Calculations on rhombohedral AlRhF6 [R-3] with DFT-PBEsol yield an elastic tensor component C33 of 129.1 GPa, an elastic tensor component C44 of 77.11 GPa, a Poisson's ratio from the Hill-averaged bulk and shear moduli of 0.137, a longitudinal acoustic velocity (polycrystalline average) of 4.984 km/s, a S-wave velocity of the polycrystalline material of 3.234 km/s and a Debye temperature derived from elastic moduli of 471.4 K.
With DFT-r2SCAN, we obtain for hexagonal TiZrB4 [P6/mmm] an elastic tensor component C33 of 452.5 GPa, an elastic tensor component C44 of 258.1 GPa, a Poisson's ratio from the Hill-averaged bulk and shear moduli of 0.124, a longitudinal acoustic velocity (polycrystalline average) of 10.43 km/s, a S-wave velocity of the polycrystalline material of 6.833 km/s and a Debye temperature derived from elastic moduli of 1056 K.
Calculations on tetragonal CaPtZn2 [P4/mmm] with DFT-PBEsol yield an elastic tensor component C33 of 115.4 GPa, an elastic tensor component C44 of 28.81 GPa, a free-carrier plasma energy averaged over all directions of 6.667 eV, a ħω_p,ab of 6.610 eV, a c-axis unscreened plasma energy of 6.778 eV and a ⟨ρλ⟩ (orientational average) of 10.11 10⁻¹⁶ Ω m².
With DFT-PBEsol, we obtain for hexagonal V4GeSiN2 [P-6m2] an elastic tensor component C33 of 343.1 GPa, an elastic tensor component C44 of 141.7 GPa, a Poisson's ratio from the Hill-averaged bulk and shear moduli of 0.298, a longitudinal acoustic velocity (polycrystalline average) of 7.506 km/s, a S-wave velocity of the polycrystalline material of 4.027 km/s and a Debye temperature derived from elastic moduli of 599.6 K.
Calculations on TiCu3Al4 [P4/mmm] with DFT-PBEsol yield an elastic tensor component C33 of 127.8 GPa, an elastic tensor component C44 of 62.86 GPa, a Poisson's ratio from the Hill-averaged bulk and shear moduli of 0.345, a longitudinal acoustic velocity (polycrystalline average) of 5.865 km/s, a S-wave velocity of the polycrystalline material of 2.855 km/s and a Debye temperature derived from elastic moduli of 399.1 K.
With DFT-PBEsol, we obtain for trigonal Pb2SrS3 [P-3m1] an elastic tensor component C33 of 86.72 GPa, an elastic tensor component C44 of 47.47 GPa, a Poisson's ratio from the Hill-averaged bulk and shear moduli of 0.267, a longitudinal acoustic velocity (polycrystalline average) of 3.987 km/s, a S-wave velocity of the polycrystalline material of 2.249 km/s and a Debye temperature derived from elastic moduli of 251.1 K.
With DFT-PBEsol, we obtain for Cs2AlBr5 [P4/mmm] an elastic tensor component C33 of 37.45 GPa, an elastic tensor component C44 of 6.96 GPa, a Poisson's ratio from the Hill-averaged bulk and shear moduli of 0.247, a longitudinal acoustic velocity (polycrystalline average) of 2.306 km/s, a S-wave velocity of the polycrystalline material of 1.337 km/s and a Debye temperature derived from elastic moduli of 132.4 K.
Calculations on Ca2Zn2GeSn [P-6m2] with DFT-r2SCAN yield an elastic tensor component C33 of 56.30 GPa, an elastic tensor component C44 of 33.95 GPa, a Poisson's ratio from the Hill-averaged bulk and shear moduli of 0.203, a longitudinal acoustic velocity (polycrystalline average) of 4.596 km/s, a S-wave velocity of the polycrystalline material of 2.805 km/s and a Debye temperature derived from elastic moduli of 322.4 K.
Calculations on trigonal Mg2YAs2 [P-3m1] with DFT-PBEsol yield an elastic tensor component C33 of 109.8 GPa, an elastic tensor component C44 of 53.95 GPa, a Poisson's ratio from the Hill-averaged bulk and shear moduli of 0.263, a longitudinal acoustic velocity (polycrystalline average) of 5.261 km/s, a S-wave velocity of the polycrystalline material of 2.981 km/s and a Debye temperature derived from elastic moduli of 353.0 K.
With DFT-HSE06, we obtain for HfTiCu [P4/nmm] an elastic tensor component C33 of 171.0 GPa, an elastic tensor component C44 of 71.65 GPa, a Poisson's ratio from the Hill-averaged bulk and shear moduli of 0.292, a longitudinal acoustic velocity (polycrystalline average) of 4.660 km/s, a S-wave velocity of the polycrystalline material of 2.525 km/s and a Debye temperature derived from elastic moduli of 325.7 K.
Calculations on rhombohedral copper aluminium ditelluride (CuAlTe2) [R3m] with DFT-PBEsol yield an elastic tensor component C33 of 98.10 GPa, an elastic tensor component C44 of 19.08 GPa, a Poisson's ratio from the Hill-averaged bulk and shear moduli of 0.335, a longitudinal acoustic velocity (polycrystalline average) of 3.950 km/s, a S-wave velocity of the polycrystalline material of 1.969 km/s and a Debye temperature derived from elastic moduli of 219.5 K. In the lab, CuAlTe2 (chalcopyrite, I-42d) shows a Debye temperature of 303 K.
Calculations on rhombohedral SrIn2SnO6 [R3] with DFT-PBEsol yield an elastic tensor component C33 of 187.3 GPa, an elastic tensor component C44 of 50.96 GPa, a Poisson's ratio from the Hill-averaged bulk and shear moduli of 0.331, a longitudinal acoustic velocity (polycrystalline average) of 5.700 km/s, a S-wave velocity of the polycrystalline material of 2.866 km/s and a Debye temperature derived from elastic moduli of 401.2 K.
With DFT-PBEsol, we obtain for tetragonal W2MoPt [P4/mmm] an elastic tensor component C33 of 415.2 GPa, an elastic tensor component C44 of 188.8 GPa, a free-carrier plasma energy averaged over all directions of 7.532 eV, a ħω_p,ab of 7.641 eV, a c-axis unscreened plasma energy of 7.311 eV and a ⟨ρλ⟩ (orientational average) of 5.855 10⁻¹⁶ Ω m².
With DFT-PBEsol, we obtain for ZrTi4MoN6 [P3m1] an elastic tensor component C33 of 486.5 GPa, an elastic tensor component C44 of 216.2 GPa, a Poisson's ratio from the Hill-averaged bulk and shear moduli of 0.257, a longitudinal acoustic velocity (polycrystalline average) of 9.035 km/s, a S-wave velocity of the polycrystalline material of 5.165 km/s and a Debye temperature derived from elastic moduli of 798.9 K.
With DFT-HSE06, we obtain for WRu4Al3 [I4/mmm] an elastic tensor component C33 of 462.3 GPa, an elastic tensor component C44 of 133.5 GPa, a Poisson's ratio from the Hill-averaged bulk and shear moduli of 0.265, a longitudinal acoustic velocity (polycrystalline average) of 6.647 km/s, a S-wave velocity of the polycrystalline material of 3.758 km/s and a Debye temperature derived from elastic moduli of 522.5 K.
With DFT-PBEsol, we obtain for Sr2Au [I4/mmm] an elastic tensor component C33 of 36.92 GPa, an elastic tensor component C44 of 11.92 GPa, a free-carrier plasma energy averaged over all directions of 4.340 eV, a ħω_p,ab of 4.283 eV, a c-axis unscreened plasma energy of 4.452 eV and a ⟨ρλ⟩ (orientational average) of 15.24 10⁻¹⁶ Ω m².
Calculations on Ca4SiGe [R-3m] with DFT-PBEsol yield an elastic tensor component C33 of 65.66 GPa, an elastic tensor component C44 of 29.78 GPa, a Poisson's ratio from the Hill-averaged bulk and shear moduli of 0.230, a longitudinal acoustic velocity (polycrystalline average) of 5.455 km/s, a S-wave velocity of the polycrystalline material of 3.229 km/s and a Debye temperature derived from elastic moduli of 343.1 K.
With DFT-PBEsol, we obtain for trigonal Mg3Zn2 [P-3m1] an elastic tensor component C33 of 117.1 GPa, an elastic tensor component C44 of 37.13 GPa, a free-carrier plasma energy averaged over all directions of 5.354 eV, a ħω_p,ab of 5.662 eV, a c-axis unscreened plasma energy of 4.677 eV and a ⟨ρλ⟩ (orientational average) of 16.93 10⁻¹⁶ Ω m².
With DFT-HSE06, we obtain for tetragonal ZrNiCuSi2 [I-4m2] an elastic tensor component C33 of 285.2 GPa, an elastic tensor component C44 of 111.8 GPa, a Poisson's ratio from the Hill-averaged bulk and shear moduli of 0.264, a longitudinal acoustic velocity (polycrystalline average) of 6.772 km/s, a S-wave velocity of the polycrystalline material of 3.836 km/s and a Debye temperature derived from elastic moduli of 528.7 K.
With DFT-PBEsol, we obtain for rhombohedral In2Ga2P3Sb [R3m] an elastic tensor component C33 of 128.8 GPa, an elastic tensor component C44 of 30.92 GPa, a Poisson's ratio from the Hill-averaged bulk and shear moduli of 0.277, a hardness (Vickers, empirical estimate) of 5.145 GPa, a longitudinal acoustic velocity (polycrystalline average) of 4.755 km/s and a S-wave velocity of the polycrystalline material of 2.642 km/s.
Calculations on tetragonal Rb2K2OBr2 [I4/mmm] with BLYP+D3 yield an elastic tensor component C33 of 33.27 GPa, an elastic tensor component C44 of 6.24 GPa, a Poisson's ratio from the Hill-averaged bulk and shear moduli of 0.272, a longitudinal acoustic velocity (polycrystalline average) of 3.325 km/s, a S-wave velocity of the polycrystalline material of 1.862 km/s and a Debye temperature derived from elastic moduli of 186.8 K.
Calculations on tetragonal CaMg2Au2 [I4/mmm] with DFT-PBEsol yield an elastic tensor component C33 of 116.9 GPa, an elastic tensor component C44 of 18.74 GPa, a Poisson's ratio from the Hill-averaged bulk and shear moduli of 0.361, a longitudinal acoustic velocity (polycrystalline average) of 3.451 km/s, a S-wave velocity of the polycrystalline material of 1.608 km/s and a Debye temperature derived from elastic moduli of 192.7 K.
Calculations on In3AlAs3Bi [R3m] with DFT-PBEsol yield an elastic tensor component C33 of 92.72 GPa, an elastic tensor component C44 of 18.97 GPa, a Poisson's ratio from the Hill-averaged bulk and shear moduli of 0.318, a longitudinal acoustic velocity (polycrystalline average) of 3.718 km/s, a S-wave velocity of the polycrystalline material of 1.921 km/s and a Debye temperature derived from elastic moduli of 208.4 K.
With DFT-PBEsol, we obtain for trigonal SrMgZn2Ge2 [P-3m1] an elastic tensor component C33 of 58.16 GPa, an elastic tensor component C44 of 31.97 GPa, a free-carrier plasma energy averaged over all directions of 3.332 eV, a ħω_p,ab of 3.688 eV, a c-axis unscreened plasma energy of 2.471 eV and a ⟨ρλ⟩ (orientational average) of 28.30 10⁻¹⁶ Ω m².